HISS predicts that a-InGaZnO4 (cooled at 270 K/ps) with interstitial H (168-atom sample no. 2, Fermi level at the conduction band minimum, against ½H2) (remark: a learned potential made the glass; the activation energy is too high, to judge by measurements) has a lowest formation energy plus long-range migration barrier (charge +1) of 0.69 eV.

RPBE//r2SCAN+rVV10 gives the reaction Zr* + 4 F* + 2 HI(g) → Zr vacancy + ZrF2I2(g) + 2 HF(g) at a top Zr atom (originally bonded to 6 F) on β-ZrF4(100) surface (1.54 nm² cell) (remark: r2SCAN+rVV10 missed its lab check on which materials etch) an overall reaction energy per atom removed of 1.37 eV.

HSE06 on r2SCAN geometries gives an O atom (bonded to 1 In and 2 Zn at 1.91 to 2.10 Å) in amorphous In-Ga-Zn oxide (In:Ga:Zn = 3:1:1) (defect-free, quenched sample 3) (remark: such values missed their lab check; a learned potential made the glass) a quadrupole coupling C_Q of ¹⁷O of 5.08 MHz.

LDA on r2SCAN+rVV10 geometries gives N substituting for O at the 180° domain wall on (010) in ferroelectric orthorhombic (Pca2_1) Hf0.5Zr0.5O2 (with the tetragonal pattern reversed and the polar layers in register, which is locally Pbca, cations ordered in planes that alternate along c, charge -1, defect at (0.25, 0.75, 0.25) of the non-polar parent's cell, 3-fold O site, one defect per 53 Å² of wall) (remark: not checked against measurements; uncorrected for its images' field, which can attract the wall) a binding energy to the wall (positive if they attract) of 0.042 eV and a size of its energy difference between the two domains of 0.001 eV.